Relaxed structures from a DFT study of the In vacancy at the P core of the Lomer edge dislocation in InP (F-43m)

They can include metastable forms and reference structures, such as a clean host or a free molecule. Learned potentials proposed many of the starting structures, and made any amorphous part.

The defect in the dipole's cell (In279P280, charge -1), relaxed in r2SCAN:
559
Lattice="20.6708 -20.9767 -2.0937 20.6722 20.9767 2.0832 0 0 16.707" pbc="T T T"
In 13.062 -12.509 -0.051
In 20.671 -18.757 -0.004
P 22.834 -17.258 -0.006
P 18.692 -17.211 -0.005
In 21.229 -12.782 -0.011
In 25.377 -12.811 -0.01
In 17.164 -12.659 -0.016
P 27.545 -11.364 -0.01
P 23.323 -11.275 -0.01
P 19.246 -11.213 -0.011
P 15.168 -11.138 -0.027
P 11.03 -11.049 0.007
In 8.953 -6.892 0.003
In 13.099 -6.893 -0.003
In 17.186 -6.833 -0.005
In 21.207 -6.74 -0.008
In 25.366 -6.743 -0.01
In 29.59 -6.666 -0.008
In 33.805 -6.666 -0.009
P 11.026 -5.514 -0.002
P 6.933 -5.41 -0.001
P 15.121 -5.415 -0.004
P 19.129 -5.231 -0.006
P 23.249 -5.228 -0.008
P 27.426 -5.189 -0.012
P 35.967 -5.183 -0.011
P 31.7 -5.081 -0.009
In 9.66 -1.205 -0.003
In 12.402 -1.207 -0.004
In 5.713 -0.827 -0.003
In 16.352 -0.83 -0.008
In 20.525 -0.752 -0.014
In 1.54 -0.75 -0.004
In 24.761 -0.701 -0.027
In 38.659 -0.72 -0.018
In 29.109 -0.631 0.032
In 34.361 -0.629 -0.005
In 29.904 2.672 2.04
P 20.212 -20.205 2.084
In 23.104 -15.783 2.081
In 18.977 -15.744 2.081
P 21.089 -14.252 2.082
P 25.266 -14.317 2.081
P 17.094 -14.08 2.083
In 19.28 -9.761 2.078
In 23.352 -9.769 2.078
In 27.544 -9.811 2.079
In 11.033 -9.658 2.097
In 15.19 -9.721 2.065
P 8.925 -8.3 2.089
P 13.132 -8.296 2.087
P 17.247 -8.271 2.075
P 25.446 -8.271 2.078
P 21.303 -8.226 2.079
P 29.623 -8.228 2.079
In 11.029 -4.106 2.086
In 7.065 -3.992 2.086
In 14.995 -3.994 2.082
In 18.915 -3.762 2.081
In 23.047 -3.727 2.075
In 27.283 -3.679 2.081
In 36.109 -3.665 2.078
In 31.696 -3.54 2.09
P 9.078 -2.557 2.085
P 12.982 -2.559 2.084
P 5.25 -2.261 2.086
P 16.811 -2.265 2.081
P 20.903 -2.218 2.077
P 25.083 -2.197 2.067
P 29.39 -2.161 2.098
P 38.323 -2.203 2.073
P 34.007 -2.125 2.081
In 8.5 2.018 2.086
In 13.559 2.015 2.084
In 4.192 2.191 2.088
In 17.865 2.187 2.084
In 22.052 2.216 2.087
In 37.241 2.25 2.079
In 26.151 2.269 2.078
In 33.425 2.768 2.059
P 11.028 3.208 2.084
P 6.447 3.613 2.086
P 15.611 3.611 2.083
P 19.89 3.717 2.083
P 24.02 3.77 2.081
P 27.846 4.093 2.062
P 35.541 4.073 2.075
P 31.633 4.464 2.051
In 8.942 8 2.083
In 13.115 7.997 2.081
In 17.35 8.161 2.078
In 21.495 8.19 2.071
In 25.549 8.32 2.066
In 29.594 8.59 2.13
P 11.029 9.588 2.083
P 15.182 9.611 2.081
P 19.4 9.702 2.078
P 23.467 9.77 2.073
P 27.483 9.917 2.092
In 17.357 14.238 2.082
In 21.516 14.243 2.082
In 25.527 14.169 2.084
P 19.475 15.753 2.083
P 23.584 15.767 2.083
In 31.677 5.804 4.144
In 20.684 -18.759 4.172
P 22.844 -17.257 4.171
P 18.709 -17.208 4.172
In 21.243 -12.776 4.171
In 25.384 -12.809 4.17
In 17.188 -12.647 4.173
In 13.11 -12.456 4.174
P 27.548 -11.362 4.169
P 23.333 -11.269 4.17
P 19.266 -11.201 4.173
P 11.02 -11.074 4.174
P 15.21 -11.101 4.173
In 8.954 -6.891 4.174
In 13.109 -6.889 4.172
In 17.178 -6.849 4.17
In 25.357 -6.752 4.17
In 21.204 -6.742 4.168
In 29.585 -6.674 4.17
In 33.81 -6.676 4.17
P 11.03 -5.516 4.173
P 6.932 -5.41 4.173
P 15.127 -5.411 4.171
P 19.12 -5.24 4.168
P 23.244 -5.227 4.164
P 27.417 -5.2 4.17
P 35.971 -5.187 4.166
P 31.701 -5.095 4.174
In 9.659 -1.207 4.173
In 12.4 -1.21 4.173
In 1.553 -0.756 4.175
In 5.718 -0.83 4.175
In 16.338 -0.836 4.171
In 20.5 -0.767 4.17
In 24.722 -0.734 4.165
In 29.002 -0.667 4.169
In 38.681 -0.735 4.165
In 34.391 -0.647 4.167
P 7.934 0.628 4.175
P 14.124 0.625 4.173
P 3.741 0.745 4.176
P 18.314 0.74 4.172
P 22.51 0.764 4.173
P 26.73 0.83 4.167
P 36.668 0.825 4.17
P 30.57 1.374 4.184
P 32.801 1.385 4.167
In 11.027 4.801 4.173
In 6.645 5.105 4.174
In 15.409 5.102 4.172
In 19.617 5.191 4.17
In 23.737 5.235 4.169
In 27.706 5.508 4.155
In 35.666 5.506 4.163
P 8.918 6.435 4.173
P 13.136 6.434 4.172
P 17.456 6.659 4.171
P 21.627 6.729 4.171
P 25.612 6.907 4.169
P 29.591 7.149 4.176
P 33.773 7.133 4.161
In 11.027 11.153 4.172
In 15.179 11.164 4.17
In 19.367 11.21 4.167
In 23.435 11.222 4.163
In 27.495 11.314 4.18
P 13.103 12.749 4.171
P 17.274 12.711 4.169
P 25.44 12.749 4.173
P 21.412 12.757 4.167
In 19.686 17.245 4.169
In 23.809 17.233 4.169
P 21.82 18.769 4.168
P 20.212 -20.205 6.259
In 23.104 -15.783 6.26
In 18.977 -15.743 6.262
P 21.089 -14.252 6.26
P 25.266 -14.317 6.259
P 17.094 -14.08 6.263
In 19.28 -9.757 6.266
In 23.349 -9.77 6.261
In 27.542 -9.813 6.26
In 11.033 -9.657 6.25
In 15.191 -9.719 6.28
P 8.925 -8.298 6.26
P 13.132 -8.294 6.259
P 17.247 -8.268 6.269
P 25.442 -8.274 6.26
P 21.304 -8.221 6.262
P 29.621 -8.232 6.259
In 11.028 -4.108 6.26
In 7.065 -3.994 6.261
In 14.991 -3.998 6.262
In 18.906 -3.769 6.257
In 23.033 -3.741 6.258
In 27.273 -3.683 6.258
In 36.113 -3.67 6.256
In 31.692 -3.535 6.257
P 9.076 -2.558 6.261
P 12.98 -2.561 6.261
P 5.251 -2.263 6.263
P 16.805 -2.268 6.261
P 20.893 -2.228 6.258
P 25.065 -2.211 6.258
P 38.329 -2.21 6.255
P 29.372 -2.142 6.258
P 34.011 -2.126 6.256
In 8.502 2.017 6.263
In 13.553 2.014 6.261
In 4.199 2.189 6.265
In 17.855 2.185 6.26
In 22.038 2.213 6.259
In 26.13 2.249 6.259
In 37.262 2.252 6.255
In 29.912 2.755 6.257
In 33.455 2.758 6.258
P 11.027 3.208 6.262
P 6.451 3.614 6.263
P 15.603 3.612 6.261
P 19.878 3.718 6.26
P 24.008 3.769 6.259
P 27.816 4.088 6.258
P 35.561 4.077 6.256
P 31.682 4.478 6.257
In 8.943 8.001 6.263
In 13.11 7.999 6.262
In 17.337 8.167 6.26
In 21.472 8.205 6.26
In 25.521 8.34 6.258
In 29.588 8.54 6.258
P 11.027 9.59 6.262
P 15.174 9.615 6.261
P 19.383 9.712 6.26
P 23.445 9.785 6.259
P 27.489 9.898 6.258
In 17.361 14.232 6.26
In 21.518 14.237 6.258
In 25.522 14.173 6.257
P 19.478 15.751 6.257
P 23.581 15.77 6.258
In 20.671 -18.757 8.347
P 22.834 -17.258 8.348
P 18.692 -17.211 8.348
P 27.544 -11.365 8.349
P 11.03 -11.048 8.34
In 8.953 -6.891 8.347
In 13.099 -6.892 8.349
In 25.358 -6.75 8.348
In 29.585 -6.673 8.345
In 33.81 -6.674 8.344
P 11.026 -5.513 8.35
P 27.418 -5.198 8.347
P 35.97 -5.185 8.347
P 31.701 -5.094 8.34
In 9.659 -1.208 8.35
In 20.5 -0.768 8.348
In 29.002 -0.667 8.347
In 38.681 -0.735 8.345
In 34.391 -0.647 8.345
P 14.123 0.625 8.35
P 18.314 0.74 8.348
P 22.51 0.763 8.345
P 26.73 0.83 8.35
P 36.668 0.825 8.341
P 30.57 1.374 8.329
P 32.801 1.385 8.348
In 19.617 5.191 8.35
P 21.626 6.729 8.348
P 25.612 6.907 8.348
P 29.591 7.149 8.339
In 27.495 11.315 8.336
P 25.44 12.751 8.343
In 19.692 17.239 8.348
In 23.812 17.23 8.348
P 21.823 18.766 8.348
In 21.228 -12.782 8.354
In 25.376 -12.812 8.35
In 17.164 -12.658 8.361
In 13.062 -12.509 8.397
P 23.322 -11.275 8.351
P 19.246 -11.211 8.354
P 15.168 -11.137 8.371
In 17.185 -6.831 8.352
In 21.206 -6.737 8.352
P 6.933 -5.409 8.35
P 15.12 -5.413 8.351
P 19.127 -5.228 8.352
P 23.246 -5.224 8.354
In 12.399 -1.211 8.351
In 1.553 -0.757 8.354
In 5.718 -0.831 8.353
In 16.338 -0.836 8.35
In 24.722 -0.734 8.352
P 7.934 0.627 8.352
P 3.742 0.745 8.353
In 11.027 4.801 8.352
In 6.645 5.104 8.352
In 15.409 5.102 8.351
In 23.737 5.235 8.35
In 27.706 5.508 8.361
In 35.666 5.506 8.35
In 31.677 5.804 8.369
P 8.918 6.435 8.352
P 13.136 6.434 8.351
P 17.456 6.659 8.35
P 33.773 7.133 8.352
In 11.027 11.15 8.353
In 15.182 11.161 8.353
In 19.368 11.21 8.354
In 23.435 11.224 8.354
P 13.105 12.744 8.352
P 17.275 12.71 8.352
P 21.412 12.759 8.352
P 20.193 -20.204 10.434
In 18.929 -15.752 10.445
In 23.077 -15.787 10.441
P 21.054 -14.263 10.44
P 25.249 -14.323 10.437
P 17.035 -14.1 10.448
In 19.28 -9.757 10.439
In 23.351 -9.768 10.438
In 27.544 -9.811 10.436
In 11.022 -9.658 10.436
In 15.195 -9.702 10.44
P 8.922 -8.291 10.437
P 13.124 -8.295 10.437
P 17.253 -8.26 10.439
P 25.445 -8.271 10.438
P 21.304 -8.224 10.438
P 29.623 -8.228 10.435
In 11.027 -4.107 10.439
In 7.065 -3.993 10.44
In 14.992 -3.995 10.44
In 18.916 -3.757 10.441
In 23.047 -3.725 10.444
In 27.284 -3.678 10.435
In 36.109 -3.663 10.435
In 31.696 -3.538 10.424
P 9.077 -2.557 10.44
P 12.98 -2.56 10.441
P 5.25 -2.262 10.442
P 16.808 -2.266 10.44
P 20.905 -2.215 10.444
P 29.391 -2.159 10.418
P 38.323 -2.202 10.438
P 34.007 -2.124 10.432
In 8.5 2.017 10.44
In 13.559 2.015 10.438
In 4.192 2.19 10.441
In 17.865 2.187 10.436
In 22.052 2.216 10.431
In 37.241 2.25 10.431
In 26.15 2.268 10.44
P 11.028 3.208 10.44
P 6.447 3.613 10.441
P 15.611 3.611 10.439
P 19.89 3.717 10.438
P 24.02 3.77 10.438
P 35.54 4.073 10.438
In 8.941 7.999 10.442
In 13.116 7.997 10.443
In 17.351 8.161 10.444
In 21.495 8.191 10.448
In 29.594 8.591 10.385
P 11.029 9.587 10.442
P 15.183 9.61 10.442
P 19.4 9.702 10.443
P 23.467 9.771 10.444
P 27.483 9.918 10.424
In 17.36 14.236 10.44
In 21.516 14.243 10.438
In 25.527 14.17 10.434
P 19.476 15.755 10.44
P 23.585 15.768 10.437
P 25.083 -2.195 10.451
In 29.904 2.672 10.474
In 33.425 2.768 10.456
P 27.846 4.093 10.453
P 31.632 4.463 10.463
In 25.549 8.32 10.45
In 20.575 -18.747 12.525
P 22.775 -17.265 12.524
P 18.557 -17.218 12.525
In 21.228 -12.783 12.525
In 25.376 -12.812 12.524
In 17.169 -12.654 12.526
In 13.087 -12.47 12.527
P 27.544 -11.365 12.523
P 23.322 -11.276 12.524
P 19.25 -11.21 12.525
P 15.188 -11.114 12.526
P 11.025 -11.049 12.527
In 8.951 -6.892 12.528
In 13.098 -6.893 12.527
In 17.184 -6.831 12.527
In 21.207 -6.739 12.525
In 25.366 -6.743 12.525
In 29.59 -6.666 12.522
In 33.805 -6.666 12.522
P 11.025 -5.514 12.528
P 6.933 -5.409 12.529
P 15.119 -5.415 12.527
P 19.128 -5.23 12.526
P 23.248 -5.227 12.526
P 27.426 -5.189 12.527
P 35.968 -5.182 12.523
P 31.701 -5.081 12.523
In 9.66 -1.206 12.528
In 12.402 -1.207 12.53
In 5.713 -0.828 12.531
In 16.352 -0.83 12.529
In 1.541 -0.75 12.534
In 20.526 -0.75 12.535
In 24.761 -0.7 12.545
In 38.659 -0.72 12.529
In 29.109 -0.63 12.484
In 34.361 -0.628 12.518
P 7.932 0.627 12.528
P 14.133 0.623 12.524
P 3.733 0.745 12.529
P 18.334 0.741 12.522
P 22.549 0.77 12.518
P 26.81 0.813 12.49
P 36.634 0.826 12.515
P 32.69 1.34 12.472
In 11.031 4.8 12.531
In 6.634 5.103 12.531
In 15.432 5.098 12.532
In 19.664 5.181 12.539
In 35.6 5.481 12.549
P 8.915 6.431 12.53
P 13.149 6.428 12.53
P 17.488 6.648 12.531
P 21.685 6.706 12.534
P 25.679 6.882 12.544
P 29.593 7.254 12.489
In 11.028 11.153 12.528
In 15.181 11.165 12.528
In 19.368 11.211 12.528
In 23.435 11.229 12.525
In 27.5 11.314 12.516
P 13.103 12.749 12.529
P 17.275 12.711 12.528
P 21.411 12.761 12.526
P 25.444 12.75 12.521
In 19.686 17.247 12.529
In 23.811 17.231 12.526
P 21.822 18.768 12.528
P 30.493 1.466 12.621
In 23.814 5.207 12.555
In 27.811 5.522 12.562
In 31.53 5.722 12.627
P 33.657 7.048 12.57
P 20.193 -20.204 14.617
In 18.93 -15.752 14.605
In 23.078 -15.787 14.607
P 21.054 -14.263 14.609
P 25.249 -14.323 14.61
P 17.035 -14.1 14.603
In 19.28 -9.757 14.612
In 23.352 -9.768 14.611
In 27.546 -9.81 14.61
In 11.022 -9.658 14.619
In 15.196 -9.702 14.613
P 8.922 -8.292 14.619
P 13.124 -8.296 14.616
P 17.253 -8.26 14.614
P 25.447 -8.271 14.611
P 21.304 -8.225 14.612
P 29.624 -8.225 14.61
In 11.027 -4.108 14.616
In 7.066 -3.993 14.618
In 14.992 -3.996 14.615
In 18.916 -3.76 14.614
In 23.051 -3.73 14.613
In 27.313 -3.655 14.611
In 36.1 -3.657 14.61
In 31.677 -3.516 14.61
P 9.077 -2.557 14.616
P 12.981 -2.561 14.616
P 5.25 -2.264 14.618
P 16.81 -2.269 14.614
P 20.907 -2.222 14.613
P 25.088 -2.206 14.612
P 38.321 -2.207 14.609
P 29.397 -2.113 14.611
P 34.002 -2.114 14.61
In 8.489 2.019 14.617
In 13.595 2.017 14.615
In 4.153 2.195 14.618
In 17.958 2.195 14.614
In 22.284 2.24 14.613
In 26.682 2.253 14.612
In 37.031 2.296 14.609
In 33.019 2.685 14.611
P 11.034 3.205 14.616
P 6.425 3.61 14.617
P 15.666 3.604 14.615
P 20.027 3.7 14.614
P 24.364 3.743 14.613
P 35.202 4.048 14.61
P 28.582 4.133 14.611
P 30.862 4.228 14.61
In 8.942 8 14.616
In 13.116 7.998 14.615
In 17.351 8.161 14.614
In 21.492 8.192 14.613
In 25.539 8.34 14.612
In 29.584 8.587 14.611
P 11.029 9.588 14.616
P 15.184 9.611 14.615
P 19.399 9.703 14.614
P 23.458 9.78 14.612
P 27.481 9.927 14.612
In 17.358 14.238 14.616
In 21.517 14.243 14.614
In 25.528 14.167 14.612
P 19.476 15.753 14.615
P 23.586 15.765 14.613
P 30.493 1.464 16.601
In 31.531 5.721 16.592
P 7.932 0.627 16.706
P 14.133 0.623 16.706
P 3.732 0.745 16.708
P 18.335 0.742 16.705
P 22.549 0.769 16.708
P 26.81 0.813 16.734
P 36.634 0.825 16.703
P 32.69 1.34 16.75
In 11.031 4.8 16.7
In 6.635 5.104 16.703
In 15.432 5.099 16.698
In 19.664 5.182 16.689
In 23.814 5.207 16.671
In 27.811 5.522 16.661
In 35.6 5.48 16.67
P 8.915 6.431 16.703
P 13.149 6.428 16.701
P 17.488 6.648 16.698
P 21.685 6.706 16.692
P 25.679 6.882 16.679
P 33.657 7.048 16.65
P 29.593 7.254 16.733
In 11.027 11.154 16.703
In 15.18 11.166 16.702
In 19.368 11.211 16.701
In 23.435 11.229 16.7
In 27.5 11.313 16.707
P 17.274 12.711 16.702
P 25.444 12.75 16.703
P 13.103 12.751 16.703
P 21.411 12.76 16.701
In 19.686 17.245 16.702
In 23.811 17.23 16.701
P 21.82 18.766 16.702
